Simulation summary

compound, case, theory, remark, result
atomic Cl adsorbed on β-Si3N4(0001) with 6.0 Cl and 6.0 NH per nm², coverage 0.67 per nm², r²SCAN+rVV10, -, surface distortion energy 0.21 eV; interaction energy between the deformed adsorbate and the deformed surface -0.58 eV; non-local dispersion part of the adsorption energy -0.15 eV; change in zero-point energy upon adsorption 0.02 eV; largest harmonic wavenumber of the adsorbed species 160 1/cm
"Si2H6/α-quartz SiO2(0001), geminal silanol density 9.7 nm⁻²", "coverage 0.70 per nm², intact", r²SCAN+rVV10, -, surface distortion energy 0.00 eV; molecular deformation energy on adsorption 0.00 eV; interaction energy between the deformed adsorbate and the deformed surface -0.33 eV; non-local dispersion part of the adsorption energy -0.20 eV
"CF adsorbed on TiN(111), with a full layer of NH in the places of the next N", "coverage 1.08 per nm², intact", r²SCAN+rVV10, "an idealized termination; at best metastable, as a reacted form is lower in r2SCAN+rVV10; a bond of the surface opens", surface distortion energy 2.81 eV; molecular deformation energy on adsorption 0.18 eV; interaction energy between the deformed adsorbate and the deformed surface -5.81 eV; non-local dispersion part of the adsorption energy -0.18 eV; change in zero-point energy upon adsorption 0.14 eV; largest harmonic wavenumber of the adsorbed species 1592 1/cm
"AlMe2Cl adsorbed on AlN(10-10), with one F on each top Al and one H on each top N", "coverage 1.08 per nm², intact", r²SCAN+rVV10, -, surface distortion energy 0.15 eV; molecular deformation energy on adsorption 0.26 eV; interaction energy between the deformed adsorbate and the deformed surface -1.58 eV; non-local dispersion part of the adsorption energy -0.35 eV
"B2H6 adsorbed on CH3-terminated Si(111), with one CH3 on each top Si atom", "coverage 0.87 per nm², intact", r²SCAN+rVV10, -, surface distortion energy 0.00 eV; molecular deformation energy on adsorption 0.00 eV; interaction energy between the deformed adsorbate and the deformed surface -0.19 eV; non-local dispersion part of the adsorption energy -0.13 eV
trifluoroacetylacetone (enol) adsorbed on bare anatase TiO2(101), "coverage 0.86 per nm², intact", r²SCAN+rVV10, -, surface distortion energy 0.22 eV; molecular deformation energy on adsorption 0.22 eV; interaction energy between the deformed adsorbate and the deformed surface -1.68 eV; non-local dispersion part of the adsorption energy -0.42 eV
BCl3 adsorbed on a freestanding MoS2 monolayer with one S vacancy per 16 top-layer S sites, "coverage 0.72 per nm², intact", r²SCAN+rVV10, -, surface distortion energy 0.00 eV; molecular deformation energy on adsorption 0.00 eV; interaction energy between the deformed adsorbate and the deformed surface -0.40 eV; non-local dispersion part of the adsorption energy -0.28 eV; change in zero-point energy upon adsorption 0.01 eV; largest harmonic wavenumber of the adsorbed species 943 1/cm
"acetylacetone (enol) adsorbed on Ru(0001), with a full layer of H in fcc hollows", "coverage 0.99 per nm², intact", r²SCAN+rVV10, -, surface distortion energy 0.00 eV; molecular deformation energy on adsorption 0.01 eV; interaction energy between the deformed adsorbate and the deformed surface -0.66 eV; non-local dispersion part of the adsorption energy -0.49 eV
SiMe4 adsorbed on bare RuAl(110), "coverage 1.00 per nm², intact", r²SCAN+rVV10, -, surface distortion energy 0.03 eV; molecular deformation energy on adsorption 0.07 eV; interaction energy between the deformed adsorbate and the deformed surface -0.81 eV; non-local dispersion part of the adsorption energy -0.40 eV
"acetic acid adsorbed on Ge(100)-(2×1), with one Cl on each dimer atom", "coverage 0.78 per nm², intact", r²SCAN+rVV10, -, surface distortion energy 0.21 eV; molecular deformation energy on adsorption 0.03 eV; interaction energy between the deformed adsorbate and the deformed surface -0.78 eV; non-local dispersion part of the adsorption energy -0.28 eV
"TiCl4 adsorbed on fluorinated wurtzite ZnO(0001), with 5.6 bridging F per nm²", "coverage 0.92 per nm², intact", r²SCAN+rVV10, "partly dissociated, with a bond stretched by over 18%; the slab has an unscreened polarization field; a bond of the surface opens", surface distortion energy 3.10 eV; molecular deformation energy on adsorption 3.43 eV; interaction energy between the deformed adsorbate and the deformed surface -8.97 eV; non-local dispersion part of the adsorption energy -0.50 eV; change in zero-point energy upon adsorption 0.03 eV; largest harmonic wavenumber of the adsorbed species 813 1/cm
"EtOH adsorbed on fluorinated monoclinic HfO2(001), with 7.6 bridging F per nm²", "coverage 0.95 per nm², intact", r²SCAN+rVV10, "one of several forms of this termination; the surface is metastable, as it has a lower form", surface distortion energy 0.31 eV; molecular deformation energy on adsorption 0.05 eV; interaction energy between the deformed adsorbate and the deformed surface -1.96 eV; non-local dispersion part of the adsorption energy -0.27 eV
BCl3 on unpassivated NiSi(010) in Pnma notation (short axis = b), "coverage 0.89 per nm², intact", r²SCAN+rVV10, "the thin slab distorts; the surface is metastable, as it has a lower form; at best metastable, as a reacted form is lower in r2SCAN+rVV10", surface distortion energy 0.26 eV; molecular deformation energy on adsorption 2.53 eV; interaction energy between the deformed adsorbate and the deformed surface -4.43 eV; non-local dispersion part of the adsorption energy -0.42 eV; change in zero-point energy upon adsorption 0.00 eV; largest harmonic wavenumber of the adsorbed species 794 1/cm
HfCp(NMe2)3 adsorbed on bare β-Ga2O3(010), "coverage 0.73 per nm², intact", r²SCAN+rVV10, "partly dissociated, with a bond stretched by over 18%; the surface is metastable, as it has a lower form; a bond of the surface opens", surface distortion energy 2.70 eV; molecular deformation energy on adsorption 4.88 eV; interaction energy between the deformed adsorbate and the deformed surface -11.72 eV; non-local dispersion part of the adsorption energy -1.13 eV
H2S adsorbed on the clean m-WO3(001) surface, "coverage 0.92 per nm², intact", r²SCAN+rVV10, -, surface distortion energy 0.18 eV; molecular deformation energy on adsorption 0.00 eV; interaction energy between the deformed adsorbate and the deformed surface -1.06 eV; non-local dispersion part of the adsorption energy -0.22 eV; change in zero-point energy upon adsorption 0.09 eV; largest harmonic wavenumber of the adsorbed species 2587 1/cm
SiH4 adsorbed on a clean amorphous Al2O3 surface, "coverage 0.90 per nm², intact", r²SCAN+rVV10, "one small patch, and a learned potential made the glass; at best metastable, as a reacted form is lower in r2SCAN+rVV10", surface distortion energy 0.10 eV; molecular deformation energy on adsorption 0.04 eV; interaction energy between the deformed adsorbate and the deformed surface -0.54 eV; non-local dispersion part of the adsorption energy -0.16 eV; change in zero-point energy upon adsorption 0.06 eV; largest harmonic wavenumber of the adsorbed species 2295 1/cm
adsorbed NH2 on bare Cu(111), "coverage 1.14 per nm², intact", r²SCAN+rVV10, -, surface distortion energy 0.13 eV; molecular deformation energy on adsorption 0.02 eV; interaction energy between the deformed adsorbate and the deformed surface -2.68 eV; non-local dispersion part of the adsorption energy -0.15 eV; change in zero-point energy upon adsorption 0.18 eV; largest harmonic wavenumber of the adsorbed species 3533 1/cm
OH adsorbed on bare C54-TiSi2(001), "coverage 0.64 per nm², intact", r²SCAN+rVV10, "the thin slab distorts; the surface is metastable, as it has a lower form", surface distortion energy 0.30 eV; molecular deformation energy on adsorption 0.01 eV; interaction energy between the deformed adsorbate and the deformed surface -4.68 eV; non-local dispersion part of the adsorption energy -0.08 eV; change in zero-point energy upon adsorption 0.09 eV; largest harmonic wavenumber of the adsorbed species 3887 1/cm
adsorbed TiCl4 on bare Ta(110), "coverage 0.81 per nm², intact", r²SCAN+rVV10, -, surface distortion energy 0.30 eV; molecular deformation energy on adsorption 3.83 eV; interaction energy between the deformed adsorbate and the deformed surface -8.88 eV; non-local dispersion part of the adsorption energy -0.83 eV; change in zero-point energy upon adsorption 0.02 eV; largest harmonic wavenumber of the adsorbed species 290 1/cm
N2 on the bare Cu2O(111) surface, "coverage 0.81 per nm², intact", r²SCAN+rVV10, "distant slab atoms move, so it may depend on the cell's size; the surface is metastable, as it has a lower form", surface distortion energy 0.30 eV; molecular deformation energy on adsorption 0.01 eV; interaction energy between the deformed adsorbate and the deformed surface -1.05 eV; non-local dispersion part of the adsorption energy -0.11 eV; change in zero-point energy upon adsorption 0.05 eV; largest harmonic wavenumber of the adsorbed species 2315 1/cm
"BuPO3H2 adsorbed on Si0.5Ge0.5(100)-(2×1), with one H on each dimer atom", "coverage 0.41 per nm², intact", r²SCAN+rVV10, "one random arrangement of the alloy; at best metastable, as a reacted form is lower in r2SCAN+rVV10", surface distortion energy 0.03 eV; molecular deformation energy on adsorption 0.03 eV; interaction energy between the deformed adsorbate and the deformed surface -0.75 eV; non-local dispersion part of the adsorption energy -0.40 eV
CF2 on GaN(0001) with the top Ga atoms 75% NH2- and 25% NH3-covered, "coverage 0.95 per nm², intact", r²SCAN+rVV10, "the slab has an unscreened polarization field; at best metastable, as a reacted form is lower in r2SCAN+rVV10", surface distortion energy 0.86 eV; molecular deformation energy on adsorption 0.49 eV; interaction energy between the deformed adsorbate and the deformed surface -2.10 eV; non-local dispersion part of the adsorption energy -0.19 eV; change in zero-point energy upon adsorption 0.07 eV; largest harmonic wavenumber of the adsorbed species 1090 1/cm
"RuCpEt(CO)2 adsorbed on 4H-SiC(0001), with one OH on each top Si atom", "coverage 1.02 per nm², intact", r²SCAN+rVV10, an idealized termination, surface distortion energy 0.03 eV; molecular deformation energy on adsorption 0.01 eV; interaction energy between the deformed adsorbate and the deformed surface -0.65 eV; non-local dispersion part of the adsorption energy -0.45 eV
"H2O bound to hydroxylated bixbyite-phase In2O3(111), areal density of bridging OH 3.4/nm²", "coverage 0.56 per nm², intact", r²SCAN+rVV10, -, surface distortion energy 0.18 eV; molecular deformation energy on adsorption 0.10 eV; interaction energy between the deformed adsorbate and the deformed surface -1.43 eV; non-local dispersion part of the adsorption energy -0.13 eV; change in zero-point energy upon adsorption 0.11 eV; largest harmonic wavenumber of the adsorbed species 3740 1/cm